First-principles data

Calculations on orthorhombic Ti3GeO8 (Immm) with hybrid DFT (HSE06) yield a calculated VBM–CBM gap of 3.13 eV.
With r2SCAN+rVV10, we obtain for the monoclinic Mg4HgS5 (113) surface (C2/m) a surface energy γ of 0.55 J m⁻².